crystal	symmetry	system	functional	remark	defect formation energy [eV]
V2S	P4/nmm	neutral S-on-V antisite (14-fold site), 24-atom cell, V-rich	rVV10	-	2.61
Pb4S3Se	P2/m	neutral Se-on-S antisite (site 2 of 3), 32-atom cell, from the pure elements	SCAN+rVV10	doubtful: it includes the strain energy of another functional's geometry	0.11
ordered Sn0.125Si0.375Ge0.5	Pm	V_Si^× (site 1 of 6), 32-atom supercell, elemental reference states	TPSS	doubtful: it includes the strain energy of another functional's geometry	1.60
K2CuBr3	Pnma	K_i^×, 48-atom supercell, elemental reference states	GGA-PBEsol	doubtful	1.02
Ti2FeIr2CuAl2	P-4m2	Fe_Al^×, 32-atom supercell, elemental reference states	GGA-PBEsol	-	2.00
MgZn6Se5Te2	R3m	V_Se^× (site 1 of 5), 42-atom supercell, elemental reference states	PET-OMat-S+D3(BJ) (machine-learned potential)	-	3.55
ScBiTe3	-	Sc_Bi^× in a sheet, 35-atom supercell, elemental reference states	N12	doubtful: it includes the strain energy of another functional's geometry	-2.11
K3In2Br5	I4/mmm	V_K^× (site 1 of 2), 30-atom supercell, elemental reference states	GGA-PBEsol	-	3.11
FeCoNi4S8	I-4m2	neutral Co-on-Ni antisite, 28-atom cell, from the pure elements	DFT-LDA	doubtful: it includes the strain energy of another functional's geometry	-0.29
MgInAl	I4mm	Mg_Al^×, 27-atom supercell, elemental reference states	OFR2	doubtful: it includes the strain energy of another functional's geometry	-0.31
Hf3Ti2Ge3	P63/mcm	neutral Ge interstitial, 32-atom cell, from the pure elements	DFT-LDA	doubtful: it includes the strain energy of another functional's geometry	-0.44
ordered Ga0.125Al0.875As0.5Sb0.5	R3	Al_Sb^× (next to 4 Al), 32-atom supercell, elemental reference states	GGA-PBEsol	-	1.70
Cs2NaNbOF5	I4mm	Na_i^×, 30-atom supercell, elemental reference states	OFR2	doubtful: it includes the strain energy of another functional's geometry	1.74
Sr5Au2Ga	Fmmm	V_Sr^× (9-fold site), 32-atom supercell, elemental reference states	GGA-PBEsol	doubtful: it relaxed to a cell whose proportions differ from the given one's by over 8%	1.51
TiV5Sn2	P-4m2	Vac_Sn^×, 32-atom supercell, elemental reference states	HSE	doubtful: it includes the strain energy of another functional's geometry	3.42
TiNi2Si2	I4/mmm	neutral C interstitial, 25-atom cell, from the pure elements	SevenNet-l3i5 (machine-learned potential)	-	1.85
Ag3In5Sn	Cm	neutral Ag-on-In antisite (site 3 of 5), 27-atom cell, from the pure elements	HSE	doubtful: it includes the strain energy of another functional's geometry	0.01
Ru3Sn2S2	R-3m	neutral Sn-on-Ru antisite, 28-atom cell, from the pure elements	r²SCAN	-	1.07
ordered In0.625Ga0.375Se0.625S0.375	P3m1	V_Ga^× (site 1 of 3), 48-atom supercell, elemental reference states	SevenNet-0+D3(BJ) (machine-learned potential)	-	1.53
MoO2Cl2	Cc	neutral Cl vacancy (site 2 of 2), 30-atom cell, from the pure elements	r²SCAN	doubtful: it includes the strain energy of another functional's geometry	1.64
YInSe3	P3m1	neutral Se vacancy (next to 1 In), 35-atom cell, from the pure elements	HSE06+D3(BJ)	doubtful: it includes the strain energy of another functional's geometry	2.42
Ag5Pb2O6	P-31m	B_i^×, 26-atom supercell, elemental reference states	r2SCAN+SOC	doubtful: it includes the strain energy of another functional's geometry	-3.53
ordered TiTa0.75Nb0.25C2	P-1	Nb_Ta^× (site 1 of 2), 32-atom supercell, elemental reference states	HSE	doubtful: it includes the strain energy of another functional's geometry	0.20
CeCuOS	P4/nmm	S_i^×, 32-atom supercell, elemental reference states	GGA-PBEsol	-	1.31